Computed values

Compound & Space group & Functional & Enthalpy of formation [eV per atom] \\
\hline
In$_2$N & P-4m2 & DFT-r2SCAN & 0.0 \\